First-principles data

* amorphous InGaZnO4 with a low mass density of 5.53 g cm⁻³, In atom (bonded to 5 O; 3.50 Å from the defect) at interstitial H (charge +1; as a hydroxyl; nearest metals Zn at 2.5 Å, Zn at 2.5 Å, In at 2.8 Å, Zn at 3.4 Å and In at 3.5 Å): r2SCAN (remark: such values missed their lab check, which had only other elements; a learned potential made the glass; the sign means little, as η is near 1) ¹¹⁵In quadrupolar coupling constant C_Q -229 MHz, electric field gradient asymmetry parameter 0.91
* B3-type GaN with Sc at 58.3% cation-site occupancy, stress-free, one quasi-random Sc28Ga20N48 cell: PBEsol cell length a 4.701 Å
* zinc- and hafnium-codoped wurtzite GaN, with 4.17% and 4.17% of cation sites occupied, respectively, stress-free, one quasi-random Ga44Zn2Hf2N48 cell: r2SCAN (remark: not checked against measurements) ε⊥(0) relative to c at fixed strain 9.87, ε33^S (static) 11.11
* the aqueous cleavage of the Si-N bond of Si(OH)2-NH in the ring Si(OH)2NH(SiH2NH)3 (a cluster model of silicon nitride) by water (helped by H3PO4), 3 further explicit waters, etchant at 1 mol/L, an alternative to the lowest path found, associative path: LC-ωPBE-D3(BJ)/SMD//B3LYP-D4 (remark: this method missed its lab check; ωB97M-V's Si-N barriers are far below those from measured etch rates) Gibbs free energy barrier at 25 °C (largest rise from the reactants or any preceding minimum) 49.2 kJ/mol
* 2×1-reconstructed clean Si(001) surface at −3.0% biaxial in-plane strain, reaction Ge2H6(g) → GeH3* + GeH3* (dissociative adsorption; the two halves go to facing atoms of two dimer rows) at whichever two nearby dimer atoms give the lowest path (bare Si and bare Si), 2.22 nm² cell: r2SCAN+rVV10 (remark: not checked against measurements) adsorption energy before reaction (negative if bound) -0.70 eV, reaction energy relative to the separated reactants, product at the best site found -2.51 eV
* amorphous In-Ga-Zn-O (In:Ga:Zn = 3:1:1), In atom (bonded to 6 O at 2.09 to 2.57 Å), defect-free, quenched sample 3: r2SCAN (remark: such values missed their lab check, which had only other elements; a learned potential made the glass) ¹¹⁵In quadrupolar coupling constant C_Q 99 MHz, electric field gradient asymmetry parameter 0.84
* C-type Y2O3, point defect F_O, charge +1, atom: O with 4 Y at 2.18 to 2.35 Å, 4.6 Å from the defect: HSE06 ΔSCF on r2SCAN geometries (remark: such values missed their lab check) EB(O 1s) − EB(O 1s, perfect crystal) 0.46 eV
* isolated N⁰–Lu⁰ atom pair, lowest electronic state found: scalar-relativistic r2SCAN excitation energy from the lowest to the next electron configuration found at 1.3 Å 0.01 eV, excitation energy from the lowest to the next electron configuration found at 1.4 Å 0.03 eV, excitation energy from the lowest to the next electron configuration found at 1.5 Å 0.01 eV, excitation energy from the lowest to the next electron configuration found at 1.6 Å 0.04 eV
* CdTe in F-43m, coherent twin boundary on (111), a rotation twin, under 2% compressive biaxial strain in the plane: PBEsol on r2SCAN geometries (remark: not checked against measurements) fault energy per unit area 4.5 mJ/m²
* a Si dangling bond (backed by three O) near the interface of SiO2 on Si0.75Ge0.25(001) strained to Si, 3.6 Å into the amorphous SiO2 from interface 2, total charge 0, reaction: Si-F + H2O → Si-OH + HF: RPBE (remark: one path at one site in one model; not checked against measurements) initial state (IS) energy with the noninteracting neutral passivated defect and H2O gas molecule as the reference 0.34 eV, energy at the top of the reaction barrier, taking the isolated uncharged passivated site plus H2O in vacuum as zero 1.59 eV
* SiO2 (amorphous, F coverage 4.1 nm⁻²), band of the Si-F stretch of F bonded to Si (mixed with the motion of the slab's own bonds; 4 modes per cell), 1.5 nm² cell: r2SCAN+rVV10 (remark: not checked against measurements; one small patch, and a learned potential made the glass) integrated IR absorption intensity per cell, polarised along the surface normal 150 km/mol
* surface reaction SiN(ads) → N(ads) + Si(ads) on Rh(111): harmonic transition-state theory on optB88-vdW//rev-vdW-DF2 (remark: the same calculation in rev-vdW-DF2 missed its lab check on barriers) 200 °C forward rate constant, log10(k/s⁻¹) 9.3, 300 °C forward rate constant, log10(k/s⁻¹) 9.9, 400 °C forward rate constant, log10(k/s⁻¹) 10.2, log10 of the site-normalized backward rate constant in s⁻¹ at unit coverages, 300 °C 6.1
* periclase (MgO): G0W0@PBEsol on r2SCAN+rVV10 geometries (remark: not checked against measurements) calculated band gap Eg 7.80 eV [measured: band gap = 7.8 eV (rock-salt, approximate)]
* amorphous Si3N4 with 4.3 NH2 and 4.3 NH per nm², reaction N-H* + SiCl4 → N-SiCl3* + HCl, 1.16 nm² cell: r2SCAN+rVV10 (remark: not checked against measurements; its edge-sharing tetrahedra may be unusually reactive; one patch of a glass that a learned potential made; the adsorbed by-product has given its proton to another atom; the slab has a lower form) adsorbed-product state energy with respect to the isolated reactants -1.86 eV, byproduct desorption energy, E_des 1.33 eV
* zincblende InP, point defect Hf_In, charge +1, no free-carrier scattering, 1e20 defects/cm³: HSE06 (partly with r2SCAN force constants) + T-matrix and Boltzmann transport (remark: the same calculation in r2SCAN missed its lab check on dopants that give free carriers; the defect's scattering is probably a little low) LTC at 300 K with the defect modelled solely by changes in interatomic force constants 37.2 W m-1 K-1
* P2(a) → 2 P(a) over Ir(111): RPBE//rev-vdW-DF2 (remark: not checked against measurements) energy of reaction with all species adsorbed separately -1.13 eV
* L12 MgAg3 in Pm-3m, r2SCAN structure: LAK average Fermi velocity 14.2 ×10⁵ m/s
* Se + Cl dissociation channel of the isolated SeCl molecule: CCSD(T)//ωB97X-D3(BJ) (remark: not checked against measurements) bond dissociation energy at 0 K 2.60 eV
* amorphous indium gallium oxide with an atomic In:Ga ratio of 1:2, O atom (bonded to 1 In and 2 Ga; 2.70 Å from the defect) at interstitial H (charge -1; as a hydroxyl; nearest metals Ga at 2.4 Å, In at 2.5 Å, In at 2.8 Å, Ga at 2.9 Å and Ga at 3.0 Å): r2SCAN (remark: such values missed their lab check; a learned potential made the glass; it may ionize in a larger cell; metals trap two of the electrons, and in HSE06 such forms are almost never as stable as charge +1) ¹⁷O NMR quadrupolar coupling parameter C_Q 5.34 MHz, electric field gradient asymmetry parameter 0.20
* sixth intermediate in the aqueous cleavage of the Si-N bond of Si(NH2)2(OH)-N(SiH3)2 (a cluster model of silicon nitride) by water (helped by H3PO4), 3 further explicit waters, etchant at 1 mol/L, associative path; at this point: adduct: ωB97M-V/SMD//B3LYP-D4 Wiberg bond index of the Si–N bond to the leaving group 0.62, IAO charge on the central Si atom 1.75 e, partial charge on the leaving nitrogen from intrinsic atomic orbital analysis -1.33 e
* 4H-SiC in P63mc, O on C's site next to P on Si's site, 4H polytype, charge +2, spin 1/2, on the hexagonal site of C and the quasi-cubic site of Si, about Cs symmetry, nucleus: Si with 4 C at 1.87 to 1.91 Å, 2.91 Å from the atom with the most spin: HSE06 local spin population from Voronoi analysis 0.027 electrons, s contribution to the site's PAW-sphere spin magnetisation 0.004 electrons, spin-up minus spin-down p occupation in the atom's PAW sphere 0.010 electrons, d-orbital spin population in the atom's PAW sphere 0.006 electrons
* amorphous TiO2 with 4.1 OH per nm², reaction O-H* + Ru(EtCp)2 → O-Ru(EtCp)* + EtCpH (Ru(EtCp)2 = bis(ethylcyclopentadienyl)ruthenium) at a full inhibitor layer of ethanol (bound by EtOH + OH* → C2H5O* + H2O; 4.1 per nm²), less one molecule per cell,, 1.46 nm² cell, gas at 10 Pa: transition-state theory on optB88-vdW//r2SCAN+rVV10 (remark: not checked against measurements; an unconfirmed saddle; one patch of a glass that a learned potential made; with estimated vibrations) activation energy for reaction out of the adsorbed state from the Arrhenius equation at 250 °C 2.08 eV, log10 of the first-order rate constant for reaction of the adsorbed species, in s⁻¹, at 250 °C -7.3, log10 kr (reverse reaction, kr in s⁻¹) at 250 °C 5.0, lg of the reactive collision probability at the surface at 250 °C -18.6
* an isolated pair of neutral Mg and Si atoms, lowest electronic state found, spin-unrestricted: scalar-relativistic r2SCAN (remark: spin-contaminated, so the true ground state's may differ) twice the total spin projection (2S_z) at 0.35 Å 0.00, twice the total spin projection (2S_z) at 0.4 Å 0.00, twice the total spin projection (2S_z) at 0.45 Å 0.00, twice the total spin projection (2S_z) at 0.5 Å 0.00, twice the total spin projection (2S_z) at 2.2 Å 2, twice the total spin projection (2S_z) at 2.4 Å 2
* a-MoO3 with 4.1 OH/nm² (Mo native oxide model), reaction O-H* + Ru(EtCp)(NC4H4) → O-Ru(NC4H4)* + EtCpH (Ru(EtCp)(NC4H4) = (ethylcyclopentadienyl)(pyrrolyl)ruthenium), 1.46 nm² cell: r2SCAN+rVV10 (remark: this method missed its lab check on barriers; one patch of a glass that a learned potential made) transition-state energy relative to the adsorbed state 1.46 eV, transition-state energy referenced to the reactants at infinite separation 0.03 eV
* cubic LiRhAl2 in No. 225: r2SCAN+SOC (remark: not checked against measurements) EPC constant λ 0.410, transport EPC constant λtr 0.429, logarithmic average phonon frequency ω_log 19.9 meV
* clean Mo(110) surface, C atom (in C5O5W; bonded to O and W; one of 2 alike) of the adsorbed product of the step W(CO)6 → W(CO)5* + CO*, coverage 0.89 per nm²: r2SCAN ΔSCF on r2SCAN+rVV10 geometries (remark: its lab check passed, but had no case like this; the product may have lower forms) C 1s binding energy (referenced to the Fermi level, calibrated to one measured line) 285.75 eV
* isolated Pt⁰–Hg⁰ atom pair, lowest electronic state found, head-on collision, by centre-of-mass energy: scalar-relativistic CCSD(T) (remark: not checked against measurements; lacks spin-orbit coupling, which matters here) minimum interatomic separation R_min in a collision at 1 eV 2.106 Å, minimum interatomic separation R_min in a collision at 3 eV 1.991 Å, minimum interatomic separation R_min in a collision at 10 eV 1.796 Å, minimum interatomic separation R_min in a collision at 30 eV 1.571 Å, minimum interatomic separation R_min in a collision at 100 eV 1.297 Å
* CH2CCH2 on Si-terminated RhSi(011) (MnP prototype, axes b < a < c): RPBE//rev-vdW-DF2 (remark: the same calculation in rev-vdW-DF2 missed its lab check) adsorption energy, with more negative values meaning stronger binding -0.94 eV, E_form using CH4 gas and H2 gas as references 3.91 eV
* rhombohedral AlF3, point defect H_i: HSE06 (remark: the host's gap may be too narrow) (0/+) charge transition level above the VBM 6.87 eV, donor ionization energy (0/+) 3.66 eV, acceptor ionization energy (-/0) 7.86 eV, (-/0) charge transition level below the CBM 2.68 eV
* the aqueous cleavage of the Si-O bond of Si(OSiH3)2F-OSiH3 (a cluster model of SiO2) by F⁻, 3 further explicit waters, etchant at 1 mol/L, associative path: ωB97M-V/C-PCM//B3LYP-D4 (remark: this method missed its lab check) relative Gibbs energy of intermediate 3 (adduct, 25 °C, separated reactants = 0) 48.8 kJ/mol, G_rel of the 4th TS (Si–O bond-breaking step, 25 °C, separated reactants as reference) 50.9 kJ/mol, ΔGPC relative to isolated reactants (T = 25 °C) 16.9 kJ/mol
* Cu_Ni at the (110) twin boundary of MnP-type NiSi, one solute atom per 0.68 nm²: PBEsol (remark: not checked against measurements; the fracture surfaces are metastable) effect of solute on work of separation, per solute atom, Rice-Wang (positive = cohesion-enhancing, negative = embrittling), ground-state solute site on either fracture surface -0.52 eV
* W at the coincidence interface of Ru(0001) with two sheets of graphene, one solute atom per 0.82 nm², matched at 13:16 surface cells, rotated by 13.9°, graphene strained by -1% and -1%: r2SCAN+rVV10 (remark: not checked against measurements; an idealized interface, with no sites tried inside the graphene) solute segregation energy to the lowest-energy site from a substitutional site in bulk Ru (negative if bound) -0.40 eV